Zn2SbNi3O8 in R-3m / OFR2 (remark: not the ground state) / density of electronic states g(E) within roughly 0.4 eV on either side of the Fermi level 0.206 states/eV per atom / spin polarization P close to the Fermi level 95.85 % / max. atomic spin moment m_s 1.339 μ_B
Pb4SrS5 in Immm / r²SCAN / V/N 27 Å^3/atom
HfZrIr6 in P4/mmm, Ti substituting for Zr, 1 in 4 / r2SCAN+SOC (remark: doubtful: it includes the strain energy of another functional's geometry) / ΔE_sub 0.2 eV
Al4CuNi2 in Amm2, (010) face, 4.1 Å thick film / r2SCAN+rVV10 / density of electronic states g(E) within roughly 0.2 eV on either side of the Fermi level 0.598 states/eV per atom
Al9Cu2Pt4 in P-1 / r²SCAN / a 4.203 Å / b lattice parameter 6.631 Å / lattice parameter c 8.827 Å
Ti2NAs in R3m, (11-20) face, 4.7 Å thick film / r2SCAN+D3(BJ) / IP 4.2 eV
GaNbTa2N in Cmc2_1 / PET-OMat-S (machine-learned potential) / polycrystalline transverse sound velocity 2.540 km/s / Debye temperature from elastic wave velocities 346.1 K
In4Ag2Au3 in P3m1, (11-20) face, 9.0 Å thick film / vdW-DF3-opt1 (remark: doubtful: it includes the strain energy of another functional's geometry) / surface formation energy 0.8 J m⁻²